Simulation summary

amorphous In-Ga-Zn-O (In:Ga:Zn = 1:2:1), Ga atom (with a share of the trapped electrons; neighbours O at 1.88, 1.92 and 2.06 Å; nearest metal Ga at 2.61 Å; 1.63 Å from the defect) at an O vacancy (charge 0; the missing O was bonded to 3 Ga; nearest metals Ga at 1.6 Å, Ga at 1.8 Å, Ga at 2.4 Å, Zn at 2.7 Å and Ga at 3.5 Å) | r2SCAN meta-GGA (remark: such values missed their lab check; a learned potential made the glass) | ⁷¹Ga quadrupole coupling constant (C_Q) 27.6 MHz | EFG tensor asymmetry 0.84
bare Cu(111), reaction Hf(MeCp)2Me(OMe) → Hf(MeCp)2(OMe)* + Me* (Hf(MeCp)2Me(OMe) = methoxo(methyl)bis(methylcyclopentadienyl)hafnium) at a full inhibitor layer of acetic acid (bound by AcOH → C2H3O2* + ½ H2; 6.7 per nm²), less one molecule per cell,, 1.48 nm² cell | r²SCAN+rVV10 (remark: not checked against measurements; an unconfirmed saddle; the inhibitors move aside, over an unknown barrier) | transition-state energy relative to the separated reactants 0.80 eV | surface reaction barrier starting from the adsorbed state 1.57 eV | ΔE$_{TS}$ = E$_{TS}$(with inhibitor) − E$_{TS}$(without inhibitor), best site on each surface 1.43 eV
gas-phase dissociative electron attachment e⁻ + SiF4(NHMe2) → SiF3(NHMe2)⁻ (as loosely held pieces) + F | ωB97M-V//ωB97X-D3(BJ) (remark: not checked against measurements) | thermochemical onset at 0 K 4.67 eV
initially bare Al(111), after adsorbing 1.2 H per nm², 0.83 nm² cell | r²SCAN+rVV10 (remark: from a provisional projection) | average back-bond ICOHP to Al before surface modification (bonds that stay intact, surface Al that receives 1 added H) -1.97 eV | mean ICOHP of the intact Al–Al back bonds after modification, for surface Al bonded to 1 added H -1.80 eV
a 2-atom Mo cluster on Ti(0001), lowest form found, unreacted with the surface | r²SCAN+rVV10 (remark: this method missed its lab check; the slab's magnetism may be an artefact) | per-atom dissociation energy of the supported cluster into isolated adatoms 0.44 eV | energy cost of splitting off one atom as an isolated adatom 0.88 eV | energy per metal atom referenced to the bulk phase of the metal 1.50 eV | mean adsorption energy per atom relative to free atoms (positive = exothermic) 4.49 eV
polar orthorhombic (Pca21) HfO2 with Cd on 3.12% of the cation sites and compensating vacancies on 1.56% of the O sites, stress-free, one quasi-random Hf31CdO63 cell | r²SCAN+rVV10 (remark: not checked against measurements) | mean high-frequency relative permittivity 4.71
gaseous (dimethylamino)trimethylsilane (SiMe3(NMe2)), C atom (bonded to 3 H and Si; one of 3 alike), in the isolated-molecule limit | r²SCAN+rVV10 | interatomic distance between bonded C and H atoms 1.09 Å | interatomic distance between bonded C and Si atoms 1.87 Å
amorphous HfO2 with 6.7 OH per nm², reaction O-H* + Ru(EtCp)(dmpd) → O-Ru(dmpd)* + EtCpH (Ru(EtCp)(dmpd) = (2,4-dimethylpentadienyl)(ethylcyclopentadienyl)ruthenium), 1.19 nm² cell, gas at 10 Pa | transition-state theory on ωB97M-V//r²SCAN+rVV10 (remark: r2SCAN+rVV10 missed its lab check on sticking probabilities; crowded by its periodic images; one patch of a glass that a learned potential made; with estimated vibrations) | log10 of the site-normalised net rate (s⁻¹) at 150 °C, parallel reactions not considered -17.6 | log10 of the site-normalised net rate (s⁻¹) at 250 °C, parallel reactions not considered -12.3 | log10 of the site-normalised net rate (s⁻¹) at 350 °C, parallel reactions not considered -10.5 | log10 of the site-normalised net rate (s⁻¹) at 450 °C, parallel reactions not considered -9.3
clean (010) face of orthorhombic NiSi (Pnma, shortest axis b), C atom (in CF2; bonded to 2 F, and to 2 Si of the surface) of reacted CF3 (split into CF2 (on Si) and F (on Si)), surface concentration Γ = 0.89 nm⁻² | r²SCAN+rVV10 (remark: the thin slab distorts; the surface is metastable, as it has a lower form; other products may be lower) | shortest C–F bond length 1.35 Å | longest C–F bond length 1.41 Å | minimum C–Si bond distance to the substrate 1.99 Å | maximum bond length r$_{max}$(C–Si_surf) 2.01 Å | height above the topmost non-hydrogen atom of the adsorbate-free surface 1.3 Å
Pt(111)/wz-Al$_{0.67}$Sc$_{0.33}$N(0001)/Pt(111) heterostructure under short-circuit conditions, 8 cation planes thick, ordered alloy with zigzag chains of the rarer cation, fcc Pt strained to fit the film, single domain, with 1 N added for each outermost cation at its top interface, polarized away from the top interface | PBEsol on r²SCAN+rVV10 geometries (remark: the same calculation in HSE06 missed its lab check; an interface reacted) | electron SBH at the interface on the tail side of the polarization vector 1.88 eV | electron injection barrier at the electrode to which the polarization points 1.79 eV | p-type SBH (polarization away from the interface) 0.90 eV | hole barrier height for polarization directed toward the interface 1.00 eV
gas-phase reaction of RhCl(CO)2 with (CH3)2NNH2 to form Rh(CH3N(CH3)NH)(CO)2 by proton transfer and HCl elimination | PBE0-D3(BJ)//ωB97X-D3(BJ) (remark: the same calculation in ωB97M-V missed its lab check on activation energies; the saddle lies below the separated products) | enthalpy of activation at 298 K (singlet pathway, from separated reactants) -54.6 kJ/mol
monoclinic ZrO$_2$, carbon on the oxygen site (C$_{O}$), charge +2, spin 1, on the O site with 3 Zr at a mean 2.09 Å, about C1 symmetry, nucleus: Zr with 6 O at 2.09 to 2.26 Å and 1 C at 2.37 Å, 2.37 Å from the atom with the most spin | HSE06 hybrid DFT (remark: this charge is never the stable one; the ground state is unsure; the isotropic part lacks core polarization) | axial hyperfine parameter b of ⁹¹Zr (defined by A∥ = a + 2b) -6.44 MHz